- CaScCuS2Te [Cmcm], neutral Cu interstitial, 36-atom cell, from the pure elements: DFT (PBEsol) E$_{f}$ 1.0 eV
- YFe2BSi [I4mm], neutral Si-on-B antisite, 25-atom cell, from the pure elements: hybrid DFT (HSE06) (remark: doubtful: it includes the strain energy of another functional's geometry) E$_{f}$ -0.5 eV
- Zn6Se5Te [P31m], neutral Zn vacancy (site 2 of 3), 36-atom cell, from the pure elements: hybrid DFT (HSE06) (remark: doubtful: it includes the strain energy of another functional's geometry) E$_{f}$ 4.3 eV
- PdNi2InSb [P3m1], neutral In-on-Pd antisite, 30-atom cell, from the pure elements: SevenNet-0 (machine-learned potential) E$_{f}$ 0.6 eV
- tetragonal intermetallic ScHf$_{3}$Ir$_{12}$ [P4/mmm, #123], neutral hydrogen at an interstitial site, 32-atom supercell, referenced to the pure elements: DFT (r2SCAN) E$_{f}$ -0.1 eV
- tetragonal intermetallic Co$_{3}$CuAl$_{4}$ [P4/mmm, #123], neutral aluminum monovacancy (13-fold site), 32-atom supercell, referenced to the pure elements: MS-B86bl (remark: doubtful: it includes the strain energy of another functional's geometry) E$_{f}$ 2.5 eV
- monoclinic AgCd$_{3}$PS$_{6}$ [Cc, #9], neutral silver-on-phosphorus antisite, 44-atom supercell, referenced to the pure elements: DFT (PBEsol) E$_{f}$ 3.1 eV
- monoclinic Mg$_{3}$Hf$_{2}$TiN$_{6}$ (magnesium hafnium titanium nitride) [C2/m, #12], neutral magnesium monovacancy (site 2 of 2), 36-atom supercell, referenced to the pure elements: optB88-vdW (remark: doubtful: it includes the strain energy of another functional's geometry) E$_{f}$ 5.8 eV
- rhombohedral LaY$_{3}$O$_{6}$ (lanthanum yttrium oxide) [R3, #146], neutral lithium at an interstitial site, 30-atom supercell, referenced to the pure elements: OFR2 (remark: doubtful: it includes the strain energy of another functional's geometry) E$_{f}$ 1.5 eV
- hexagonal MgCr$_{6}$P$_{4}$ (magnesium chromium phosphide) [P$\bar{6}$m2, #187], neutral magnesium-on-chromium antisite (11-fold site), 33-atom supercell, referenced to the pure elements: DFT (r2SCAN) (remark: doubtful: it relaxed to a cell whose proportions differ from the given one's by over 8%) E$_{f}$ 0.3 eV
- tetragonal HfZr$_{3}$CN$_{3}$ [P4mm, #99], neutral carbon monovacancy, 32-atom supercell, referenced to the pure elements: MS1 (remark: doubtful: it includes the strain energy of another functional's geometry) E$_{f}$ 1.4 eV
- rhombohedral RbNa$_{2}$Cu$_{3}$P$_{2}$ (rubidium sodium copper phosphide) [R$\bar{3}$m, #166], neutral sodium monovacancy, 32-atom supercell, referenced to the pure elements: r²SCAN+SOC (remark: doubtful: it includes the strain energy of another functional's geometry) E$_{f}$ 1.7 eV
- tetragonal intermetallic BaPd$_{3}$Ga$_{4}$ [P4/mmm, #123], neutral gallium monovacancy, 32-atom supercell, referenced to the pure elements: optB88-vdW (remark: doubtful: it includes the strain energy of another functional's geometry) E$_{f}$ 1.1 eV
- YPd3AuB [P-31m], neutral B interstitial, 36-atom cell, from the pure elements: BEEF-vdW (remark: doubtful: it includes the strain energy of another functional's geometry) E$_{f}$ 2.2 eV
- rhombohedral intermetallic Mo$_{3}$IrPtAl$_{3}$ [R3, #146], neutral iridium monovacancy, 32-atom supercell, referenced to the pure elements: hybrid DFT (HSE06) (remark: doubtful: it includes the strain energy of another functional's geometry) E$_{f}$ 3.0 eV
- monoclinic intermetallic FeIr$_{2}$ [P2$_{1}$/m, #11], neutral hydrogen at an interstitial site, supercell size: 24 atoms, chemical potential limit: Ir-rich: DFT (r2SCAN) (remark: doubtful: it includes the strain energy of another functional's geometry) E$_{f}$ 0.9 eV